Computed values

## Sn$_2$TiS$_4$Se$_2$ (Cm), freestanding sheet, 1L nanosheet
PBE+D3(BJ) results
remark: doubtful
electron affinity: 5.73 eV

## BaSnS2, (010) film, about 12 Å thick, with Ca for the outermost Ba
HSE06@PBE results
electron affinity: 2.31 eV

## Ge2SSe (Pmc21), sheet, 1 layer
rev-vdW-DF2 results
electron affinity: 3.48 eV

## ilmenite-type ZnTiO3 (R-3), (11-20) surface, 7.6 Å film
PBEsol results
electron affinity: 3.99 eV